First-principles data

Q: What does HISS give for a N–vacancy defect pair (NO–VO) in β-Ga2O3 (space group C2/m) (O sites: CN = 3 to Ga, d_avg = 1.91 Å, and CN = 4 to Ga, d_avg = 2.01 Å, M = 1 μB (q = 0), 0 μB (q = -1), metastable at q = -1) (remark: one charge is never the lowest (negative U); the host also self-traps holes; such barriers missed their lab check, and real ones can be far lower)?
A: The Marcus activation energy for hole capture by the defect in charge state -1 is 1.44 eV.

Task: estimate the r2SCAN result for a substitutional Be impurity at the Si site (BeSi) in 3C-SiC (spin magnetic moments of 2 and 1 μB in charge states 0 and -1, respectively) (remark: the spin is unsure; the carrier changes its orbital on the way; from an extrapolated curve; such barriers missed their lab check, and real ones can be far lower).
Answer: Marcus barrier height for electron trapping at the defect with charge 0 1.45 eV, classical activation energy for hole capture at charge -1, from the CC diagram 0.00 eV and Marcus activation energy for hole capture by the defect in charge state -1 0.00 eV

Q: What does HISS give for a Si–vacancy defect pair (SiGa–VGa) in wurtzite GaN (space group P6_3mc) (spin magnetic moments of 1 and 2 μB in charge states +1 and 0, respectively) (remark: the spin is unsure; may be a broken-symmetry spin state; the carrier's state changes on the way, so the curve is extrapolated; such barriers missed their lab check, and real ones can be far lower)?
A: The Marcus barrier height for electron trapping at the defect with charge +1 is 1.26 eV.

Q: What does HISS give for O on N's site next to a vacancy of N in β-Si3N4 (space group P63/m) (on the N site with 3 Si neighbours at a mean 1.73 Å and the N site with 3 Si neighbours at a mean 1.74 Å, net spin 1 μB at charge -1 and 0 μB at charge -2) (remark: such barriers missed their lab check, and real ones can be far lower)?
A: The Marcus barrier height for electron trapping at the defect with charge -1 is 0.17 eV.